Q: What does DFT-r2SCAN give for Sc3Ni2Zn [P4/mmm, no. 123] ((100)-plane biaxial strain: -2.4%)?
A: The average volume per atom is 16 A^3/atom.